Calculations on TiAu2Cu [P4/mmm] with PET-OMat-S (machine-learned potential) yield a K0 of 139 GPa. With hybrid DFT (HSE06), we obtain for Pt2 Sc1 Zn3 [P6/mmm, No. 191] (under biaxial strain of +1% in the (0001) plane) a density of states within about 0.2 eV of the Fermi energy of 0.494 states/eV per atom, an energy relative to the unstrained structure of 1.880 meV/atom and an avg. in-plane stress (+ = tension) of 1.901 GPa. With r2SCAN+rVV10, we obtain for Ba6SrCa2Zn3 [Cmm2] (+1.5% biaxial strain in the (001) plane) a density of states within about 0.4 eV of the Fermi energy of 1.125 states/eV per atom and an avg. in-plane stress (+ = tension) of 0.448 GPa. Calculations on InGa2Sb2P [Cmc21] with DFT (r2SCAN) yield an enthalpy of mixing ΔH_mix from the Cmc21 end members InGa2P3 and InGa2Sb3 of 43.47 meV/atom. With DFT (r2SCAN), we obtain for Hf2 N6 Ti3 Zr1 [C2/m, No. 12] (remark: without LO-TO splitting) a highest Γ-point phonon frequency of 551 cm^-1. With PET-MAD-S 1.6 (machine-learned potential), we obtain for Au1 Cl3 Rb4 [Pm-3m, No. 221] an E_form of -1.7 eV atom⁻¹. With B1WC, we obtain for I6 Mn1 Na2 Sn1 [R3, No. 146] a net spin moment of 0.5 μ_B/atom. Calculations on Ca2 F2 Se1 [P-3m1, No. 164] with DFT (LDA) yield a V/N of 18 A^3/atom. Calculations on ordered Mg0.6Zn0.4S [R3m, No. 160] with DFT (r2SCAN) yield a static dielectric constant ε0 of 7. With DFT (r2SCAN), we obtain for Y2Rh [Fm-3m] (remark: doubtful: this method may have relaxed the cell to another structure than the given one) a density of states within about 0.2 eV of the Fermi energy of 0.834 states/eV per atom and a mean Fermi velocity ⟨vF⟩ of 4.230 10⁵ m/s. With DFT (r2SCAN), we obtain for Ru1 V3 [Immm, No. 71] a density ρ of 8.008 g/cm^3, an average nearest-neighbor distance of 2.564 Å, a lattice constant a of 2.964 Å, a lattice constant b of 4.185 Å, a unit-cell parameter c of 8.489 Å and an avg. NN distance at the V site (8 neighbors) of 2.577 Å. With r2SCAN+D3(BJ), we obtain for F5 V1 [P4/n, No. 85] (at p = 6 GPa) (remark: without LO-TO splitting) a highest Γ-point phonon frequency of 792 cm^-1. With PET-OMat-S (machine-learned potential), we obtain for Al2 In1 N1 P2 [Imm2, No. 44] (at p = 4 GPa) a V/N of 18 A^3/atom. With hybrid DFT (HSE06), we obtain for Ca1 La2 O6 Zr1 [R-3, No. 148] a calculated smallest direct gap of 5.981 eV. Calculations on Ge1 Ta1 V1 [P4/nmm, No. 129] with optB88-vdW yield a density of states within about 0.4 eV of the Fermi energy of 0.618 states/eV per atom. With r2SCAN+SOC, we obtain for Ag1 As1 Sr4 [P2/m, No. 10] (in the Ba4AgAs lattice) a calculated Eg of 0.0 eV.